Relaxed structures from a DFT study of Be on Si's site at the C core of the 90° Shockley partial in SiC (F-43m)

They can include metastable forms and reference structures, such as a clean host or a free molecule. Learned potentials proposed many of the starting structures, and made any amorphous part.

The defect in the perfect supercell (BeC288Si287, charge -2), relaxed in r2SCAN:
576
Lattice="16.0065 -15.0911 0 16.0065 15.0911 0 0 0 12.3218" pbc="T T T"
C 16.006 -13.206 0
Si 17.783 -12.576 0
C 12.449 -10.689 0
C 17.784 -10.69 0
Si 14.227 -10.062 0
Si 19.565 -10.058 -0.001
C 8.892 -8.174 0
C 14.227 -8.174 0
C 19.562 -8.175 0
Si 10.671 -7.546 0
Si 16.008 -7.546 0
C 10.671 -5.659 0
C 16.006 -5.659 0
C 21.338 -5.657 0.005
Si 7.113 -5.03 0
Si 12.45 -5.03 0
Si 17.789 -5.032 0
C 7.114 -3.143 0
C 12.45 -3.144 0
C 17.786 -3.145 0
C 23.123 -3.146 -0.001
Si 3.553 -2.515 0
Si 8.892 -2.513 0
Si 14.23 -2.515 0
Si 19.571 -2.519 -0.001
C 3.557 -0.629 0
C 8.893 -0.628 0
C 14.228 -0.629 0
C 19.564 -0.63 0
C 24.896 -0.626 0.005
C 30.234 -0.63 0
Si 5.334 0.002 0
Si 10.671 0.004 0
Si 16.009 0 0
Si 21.348 -0.006 -0.001
C 5.335 1.886 0
C 10.671 1.887 0
C 16.007 1.886 0
C 21.342 1.886 0
C 26.677 1.888 0
Si 7.115 2.522 0
Si 12.449 2.521 -0.001
Si 17.786 2.515 0
Si 23.123 2.512 0
Si 28.454 2.511 -0.001
C 7.115 4.402 0
C 12.449 4.401 -0.001
C 17.785 4.401 0
C 23.12 4.403 0
Si 14.224 5.036 -0.001
Si 19.563 5.03 0
Si 24.899 5.029 0
C 14.228 6.917 -0.001
C 19.564 6.917 0
Si 15.999 7.548 0
Si 21.34 7.545 0
C 10.678 9.426 0.012
C 16.007 9.432 -0.001
C 21.342 9.432 0
Si 17.778 10.06 -0.001
C 17.784 11.947 0
Si 16.001 15.087 0
Si 15.115 -12.579 1.54
C 15.117 -10.69 1.54
C 20.453 -10.689 1.54
Si 11.559 -10.063 1.54
Si 16.896 -10.061 1.54
C 11.56 -8.174 1.54
C 16.895 -8.175 1.541
C 22.232 -8.174 1.54
Si 8.002 -7.546 1.54
Si 13.339 -7.546 1.54
Si 18.677 -7.544 1.539
C 8.003 -5.658 1.54
C 13.338 -5.659 1.54
C 18.672 -5.659 1.542
C 24.011 -5.658 1.538
Si 9.781 -5.03 1.54
Si 15.119 -5.031 1.54
Si 20.46 -5.033 1.536
Si 25.806 -5.044 1.497
C 4.446 -3.144 1.54
C 9.782 -3.143 1.54
C 15.117 -3.144 1.54
C 20.454 -3.144 1.541
C 25.787 -3.146 1.538
Si 6.223 -2.514 1.54
Si 11.561 -2.513 1.54
Si 16.9 -2.517 1.54
Si 22.244 -2.524 1.531
Si 27.56 -2.526 1.531
C 0.889 -0.629 1.54
C 6.225 -0.628 1.54
C 11.56 -0.629 1.54
C 16.896 -0.629 1.54
C 22.231 -0.63 1.541
C 27.566 -0.63 1.54
Si 2.665 0 1.54
Si 8.003 0.004 1.54
Si 13.34 0.002 1.54
Si 18.678 -0.002 1.54
Si 24.014 -0.006 1.536
Si 29.34 -0.006 1.538
C 2.668 1.886 1.54
C 8.003 1.887 1.54
C 13.339 1.885 1.54
C 18.675 1.886 1.54
C 24.008 1.889 1.542
C 29.345 1.886 1.54
Si 4.446 2.518 1.54
Si 9.782 2.522 1.54
Si 15.117 2.517 1.54
Si 20.455 2.513 1.54
Si 25.787 2.511 1.539
C 9.782 4.402 1.54
C 15.118 4.401 1.54
C 20.453 4.401 1.54
C 25.788 4.402 1.541
Si 6.228 5.037 1.538
Si 11.56 5.04 1.54
Si 16.894 5.032 1.54
Si 22.231 5.029 1.54
C 11.561 6.909 1.54
C 16.896 6.917 1.54
C 22.231 6.918 1.54
Si 18.671 7.546 1.54
Si 8.011 7.556 1.531
Si 13.33 7.551 1.539
C 13.346 9.433 1.54
C 18.675 9.432 1.54
Si 15.108 10.058 1.54
Si 20.45 10.061 1.54
C 15.117 11.947 1.54
Si 16.889 12.573 1.54
C 16.006 -13.205 3.08
Si 17.784 -12.576 3.08
C 12.449 -10.69 3.08
C 17.785 -10.69 3.08
Si 14.227 -10.062 3.08
Si 19.566 -10.058 3.08
C 8.892 -8.174 3.081
C 14.227 -8.175 3.081
C 19.564 -8.174 3.08
Si 10.67 -7.546 3.08
Si 16.008 -7.546 3.08
Si 21.348 -7.543 3.078
C 10.67 -5.659 3.08
C 16.005 -5.659 3.081
C 21.343 -5.659 3.08
Si 7.113 -5.03 3.08
Si 12.45 -5.03 3.08
Si 17.788 -5.031 3.08
Si 23.132 -5.034 3.071
C 7.114 -3.143 3.08
C 12.449 -3.144 3.08
C 17.785 -3.144 3.081
C 23.121 -3.145 3.08
C 28.455 -3.145 3.08
Si 3.554 -2.515 3.08
Si 8.892 -2.513 3.08
Si 14.23 -2.515 3.08
Si 19.57 -2.518 3.079
Si 24.906 -2.525 3.071
C 3.557 -0.628 3.08
C 8.893 -0.628 3.08
C 14.228 -0.63 3.08
C 19.564 -0.629 3.081
C 24.898 -0.63 3.08
C 30.234 -0.63 3.08
Si 5.334 0.002 3.08
Si 10.671 0.003 3.08
Si 16.008 0 3.08
Si 21.347 -0.005 3.079
Si 26.676 -0.007 3.078
C 5.336 1.887 3.08
C 10.671 1.886 3.08
C 16.007 1.886 3.08
C 21.342 1.886 3.081
C 26.677 1.886 3.08
Si 7.115 2.52 3.08
Si 12.45 2.518 3.081
Si 17.786 2.515 3.08
Si 23.122 2.512 3.08
Si 28.454 2.511 3.08
C 7.114 4.402 3.08
C 12.451 4.397 3.081
C 17.785 4.401 3.08
C 23.12 4.403 3.081
Si 8.895 5.038 3.079
Si 14.226 5.033 3.08
Si 19.563 5.03 3.08
Si 24.898 5.029 3.08
C 8.893 6.918 3.08
C 14.23 6.915 3.08
C 19.564 6.917 3.08
Si 16.003 7.547 3.08
Si 21.34 7.546 3.08
Si 10.675 7.553 3.075
C 10.668 9.434 3.083
C 16.011 9.432 3.081
C 21.343 9.433 3.08
Si 12.444 10.055 3.075
Si 17.782 10.06 3.081
C 17.785 11.947 3.08
Si 14.221 12.57 3.079
Si 16.002 15.088 3.08
Si 15.115 -12.578 4.621
C 15.117 -10.69 4.621
C 20.453 -10.689 4.621
Si 11.559 -10.063 4.621
Si 16.896 -10.061 4.621
C 11.559 -8.174 4.621
C 16.895 -8.174 4.621
C 22.232 -8.174 4.621
Si 8.002 -7.546 4.621
Si 13.339 -7.546 4.621
Si 18.678 -7.545 4.621
C 8.003 -5.658 4.621
C 13.338 -5.659 4.621
C 18.674 -5.659 4.621
C 24.009 -5.658 4.621
Si 9.781 -5.03 4.621
Si 15.118 -5.031 4.621
Si 20.46 -5.032 4.621
Si 25.794 -5.035 4.62
C 4.446 -3.143 4.621
C 9.782 -3.144 4.621
C 15.117 -3.144 4.621
C 20.454 -3.144 4.621
C 25.787 -3.144 4.621
Si 6.223 -2.514 4.621
Si 11.561 -2.514 4.621
Si 16.899 -2.516 4.621
Si 22.239 -2.521 4.621
Si 27.564 -2.523 4.621
C 0.889 -0.629 4.621
C 6.225 -0.628 4.621
C 11.56 -0.629 4.621
C 16.896 -0.629 4.621
C 22.232 -0.63 4.621
C 27.566 -0.63 4.621
Si 2.665 0 4.621
Si 8.003 0.004 4.621
Si 13.34 0.001 4.621
Si 18.677 -0.002 4.621
Si 24.013 -0.007 4.621
Si 29.342 -0.005 4.621
C 2.667 1.886 4.621
C 8.004 1.887 4.621
C 13.34 1.883 4.621
C 18.674 1.886 4.621
C 24.009 1.886 4.621
C 29.345 1.886 4.621
Si 4.446 2.518 4.621
Si 9.783 2.521 4.621
Si 15.117 2.516 4.621
Si 20.454 2.513 4.621
Si 25.788 2.511 4.621
C 9.782 4.402 4.621
C 15.118 4.4 4.621
C 20.453 4.401 4.621
C 25.787 4.401 4.621
Si 6.228 5.035 4.621
Si 11.562 5.035 4.621
Si 16.894 5.031 4.621
Si 22.231 5.03 4.621
C 11.561 6.915 4.621
C 16.897 6.916 4.621
C 22.231 6.918 4.621
Si 13.336 7.547 4.62
Si 18.672 7.546 4.621
Si 8.009 7.551 4.621
C 13.34 9.431 4.621
C 18.677 9.432 4.621
Si 15.113 10.058 4.621
Si 20.451 10.061 4.621
C 15.117 11.946 4.621
Si 16.891 12.574 4.621
C 16.006 -13.205 6.161
Si 17.784 -12.576 6.161
C 12.449 -10.69 6.161
C 17.785 -10.69 6.161
Si 14.227 -10.062 6.161
Si 19.566 -10.058 6.162
C 8.892 -8.174 6.161
C 14.227 -8.175 6.161
C 19.564 -8.174 6.161
Si 10.67 -7.546 6.161
Si 16.008 -7.546 6.161
Si 21.348 -7.543 6.163
C 10.67 -5.659 6.161
C 16.005 -5.659 6.16
C 21.343 -5.659 6.161
Si 7.113 -5.03 6.161
Si 12.45 -5.03 6.161
Si 17.788 -5.031 6.161
Si 23.132 -5.034 6.17
C 7.114 -3.143 6.161
C 12.449 -3.144 6.161
C 17.785 -3.144 6.161
C 23.121 -3.145 6.162
C 28.455 -3.145 6.161
Si 3.554 -2.515 6.161
Si 8.892 -2.513 6.161
Si 14.23 -2.515 6.161
Si 19.57 -2.518 6.162
Si 24.906 -2.525 6.17
C 3.557 -0.628 6.161
C 8.893 -0.628 6.161
C 14.229 -0.63 6.161
C 19.564 -0.629 6.161
C 24.898 -0.63 6.161
C 30.234 -0.63 6.161
Si 5.334 0.002 6.161
Si 10.671 0.003 6.161
Si 16.008 0 6.161
Si 21.347 -0.005 6.162
Si 26.676 -0.007 6.163
C 5.336 1.887 6.161
C 10.671 1.886 6.161
C 16.007 1.886 6.161
C 21.342 1.886 6.161
C 26.677 1.886 6.161
Si 7.115 2.52 6.161
Si 12.45 2.518 6.16
Si 17.786 2.515 6.161
Si 23.122 2.513 6.161
Si 28.454 2.511 6.162
C 7.114 4.402 6.161
C 12.451 4.398 6.16
C 17.785 4.401 6.161
C 23.12 4.403 6.16
Si 8.895 5.038 6.163
Si 14.226 5.033 6.161
Si 19.563 5.03 6.161
Si 24.898 5.029 6.161
C 8.893 6.918 6.162
C 14.23 6.915 6.161
C 19.564 6.917 6.161
Si 16.003 7.547 6.161
Si 21.34 7.546 6.161
Si 10.675 7.553 6.166
C 10.668 9.434 6.158
C 16.01 9.432 6.16
C 21.343 9.433 6.161
Si 12.444 10.055 6.166
Si 17.782 10.06 6.16
C 17.785 11.947 6.161
Si 14.221 12.57 6.163
Si 16.002 15.088 6.161
Si 15.115 -12.579 7.702
C 15.117 -10.69 7.701
C 20.453 -10.689 7.701
Si 11.559 -10.063 7.701
Si 16.896 -10.061 7.702
C 11.56 -8.174 7.701
C 16.895 -8.175 7.701
C 22.232 -8.174 7.702
Si 8.002 -7.546 7.701
Si 13.339 -7.546 7.701
Si 18.677 -7.544 7.702
C 8.003 -5.658 7.701
C 13.338 -5.659 7.701
C 18.672 -5.659 7.699
C 24.011 -5.658 7.704
Si 9.781 -5.03 7.701
Si 15.119 -5.031 7.701
Si 20.46 -5.033 7.705
Si 25.807 -5.044 7.744
C 4.446 -3.144 7.701
C 9.782 -3.143 7.701
C 15.117 -3.144 7.701
C 20.454 -3.144 7.701
C 25.787 -3.146 7.704
Si 6.223 -2.514 7.701
Si 11.561 -2.513 7.701
Si 16.9 -2.517 7.702
Si 22.244 -2.524 7.71
Si 27.56 -2.527 7.71
C 0.889 -0.629 7.701
C 6.225 -0.628 7.701
C 11.56 -0.629 7.701
C 16.896 -0.629 7.701
C 22.231 -0.63 7.701
C 27.566 -0.63 7.702
Si 2.665 0 7.701
Si 8.003 0.004 7.701
Si 13.34 0.002 7.701
Si 18.678 -0.002 7.702
Si 24.014 -0.006 7.705
Si 29.34 -0.006 7.704
C 2.667 1.886 7.701
C 8.003 1.887 7.701
C 13.339 1.886 7.702
C 18.675 1.886 7.701
C 24.008 1.889 7.699
C 29.345 1.886 7.701
Si 4.446 2.518 7.702
Si 9.782 2.522 7.702
Si 15.117 2.517 7.701
Si 20.455 2.513 7.702
Si 25.787 2.511 7.702
C 9.782 4.402 7.702
C 15.117 4.401 7.702
C 20.453 4.401 7.701
C 25.788 4.402 7.701
Si 6.228 5.037 7.704
Si 11.56 5.04 7.702
Si 16.894 5.032 7.701
Si 22.231 5.029 7.701
C 11.561 6.909 7.701
C 16.896 6.917 7.702
C 22.231 6.918 7.701
Si 18.671 7.546 7.701
Si 8.011 7.556 7.71
Si 13.33 7.551 7.702
C 13.346 9.433 7.701
C 18.675 9.432 7.702
Si 15.108 10.058 7.702
Si 20.45 10.061 7.701
C 15.117 11.947 7.702
Si 16.889 12.573 7.702
C 16.006 -13.206 9.241
Si 17.783 -12.576 9.242
C 12.449 -10.689 9.241
C 17.784 -10.69 9.241
Si 14.227 -10.062 9.242
Si 19.565 -10.058 9.242
C 8.892 -8.174 9.241
C 14.227 -8.174 9.241
C 19.562 -8.175 9.241
Si 10.671 -7.546 9.241
Si 16.008 -7.546 9.242
Si 21.349 -7.539 9.247
C 10.671 -5.659 9.241
C 16.006 -5.659 9.241
C 21.338 -5.657 9.236
Si 7.113 -5.03 9.241
Si 12.45 -5.03 9.241
Si 17.789 -5.032 9.242
C 7.114 -3.143 9.241
C 12.45 -3.144 9.241
C 17.786 -3.145 9.241
C 23.123 -3.146 9.242
C 28.454 -3.146 9.243
Si 3.553 -2.515 9.242
Si 8.892 -2.513 9.241
Si 14.23 -2.515 9.242
Si 19.571 -2.519 9.243
C 3.557 -0.629 9.241
C 8.893 -0.628 9.241
C 14.228 -0.629 9.242
C 19.564 -0.63 9.241
C 24.895 -0.625 9.236
C 30.234 -0.63 9.242
Si 5.334 0.002 9.241
Si 10.671 0.004 9.242
Si 16.009 0 9.242
Si 21.348 -0.006 9.243
Si 26.674 -0.01 9.247
C 5.335 1.886 9.241
C 10.671 1.887 9.242
C 16.007 1.886 9.242
C 21.342 1.886 9.241
C 26.677 1.888 9.241
Si 7.115 2.522 9.242
Si 12.449 2.521 9.242
Si 17.786 2.515 9.242
Si 23.123 2.512 9.242
Si 28.454 2.512 9.242
C 7.115 4.402 9.242
C 12.449 4.401 9.242
C 17.785 4.401 9.242
C 23.12 4.403 9.241
Si 8.895 5.048 9.244
Si 14.224 5.036 9.242
Si 19.563 5.03 9.242
Si 24.899 5.029 9.242
C 8.893 6.919 9.243
C 14.227 6.917 9.242
C 19.564 6.917 9.242
Si 15.999 7.548 9.242
Si 21.34 7.545 9.242
Si 10.667 7.594 9.248
C 10.678 9.426 9.23
C 16.006 9.432 9.242
C 21.342 9.432 9.242
Si 12.402 10.047 9.248
Si 17.778 10.06 9.242
C 17.784 11.947 9.242
Si 14.212 12.567 9.244
Si 16.001 15.087 9.242
Si 23.152 -5.043 9.277
Si 24.921 -2.541 9.277
Si 15.115 -12.578 10.782
C 15.117 -10.689 10.782
C 20.451 -10.693 10.782
Si 11.559 -10.062 10.782
Si 16.896 -10.061 10.782
C 11.56 -8.174 10.782
C 16.895 -8.175 10.782
C 22.23 -8.181 10.782
Si 8.002 -7.546 10.782
Si 13.339 -7.546 10.782
Si 18.678 -7.545 10.782
Si 24.019 -7.497 10.782
C 8.003 -5.658 10.782
C 13.338 -5.659 10.782
C 18.673 -5.66 10.782
C 23.994 -5.665 10.782
Si 9.781 -5.029 10.782
Si 15.119 -5.031 10.782
Si 20.464 -5.035 10.782
Be 25.79 -5.032 10.782
C 4.446 -3.144 10.782
C 9.782 -3.143 10.782
C 15.118 -3.144 10.782
C 20.454 -3.145 10.782
C 25.788 -3.128 10.782
Si 6.223 -2.514 10.782
Si 11.561 -2.513 10.782
Si 16.9 -2.517 10.782
Si 22.246 -2.525 10.782
Si 27.523 -2.541 10.782
C 0.888 -0.63 10.782
C 6.225 -0.628 10.782
C 11.56 -0.628 10.782
C 16.896 -0.629 10.782
C 22.232 -0.63 10.782
C 27.573 -0.626 10.782
Si 2.664 -0.001 10.782
Si 8.003 0.004 10.782
Si 13.34 0.003 10.782
Si 18.678 -0.003 10.782
Si 24.017 -0.009 10.782
Si 29.337 -0.006 10.782
C 2.667 1.885 10.782
C 8.004 1.887 10.782
C 13.339 1.886 10.782
C 18.675 1.886 10.782
C 24.009 1.888 10.782
C 29.347 1.888 10.782
Si 4.445 2.517 10.782
Si 9.782 2.524 10.782
Si 15.117 2.518 10.782
Si 20.455 2.512 10.782
Si 25.788 2.511 10.782
C 9.782 4.403 10.782
C 15.117 4.401 10.782
C 20.453 4.401 10.782
C 25.788 4.403 10.782
Si 6.226 5.039 10.782
Si 11.557 5.048 10.782
Si 16.893 5.032 10.782
Si 22.231 5.029 10.782
C 11.559 6.919 10.782
C 16.896 6.917 10.782
C 22.231 6.917 10.782
Si 18.671 7.546 10.782
Si 13.326 7.555 10.781
C 13.336 9.432 10.782
C 18.674 9.432 10.782
Si 15.099 10.058 10.782
Si 20.45 10.061 10.782
C 15.115 11.946 10.782
Si 16.887 12.573 10.782
Si 21.349 -7.539 12.316
Si 23.152 -5.043 12.286
C 28.454 -3.146 12.32
Si 24.921 -2.541 12.286
Si 26.674 -0.009 12.316
Si 8.895 5.048 12.32
C 8.893 6.919 12.32
Si 10.667 7.594 12.315
Si 12.402 10.047 12.315
Si 14.211 12.567 12.319
